Computed values

[hybrid DFT (HSE06)] LaNi2GeSb (P4/nmm), (110) surface, 6.4 Å film (remark: doubtful: it includes the strain energy of another functional's geometry): specific surface energy = 1.32 J/m²
[hybrid DFT (HSE06)] Zr2O(11-20) slab (P-3m1, #164), t_film = 6.5 Å (remark: doubtful: it includes the strain energy of another functional's geometry): specific surface energy = 1.96 J/m²
[hybrid DFT (HSE06)] ThIrSi3 (I4mm), (100) surface, 8.5 Å film (remark: doubtful: it includes the strain energy of another functional's geometry): specific surface energy = 1.43 J/m²
[HISS] Mg2Cd3S3Se2(100) slab (Imm2, #44), t_film = 8.3 Å (remark: doubtful: it includes the strain energy of another functional's geometry): specific surface energy = 0.47 J/m²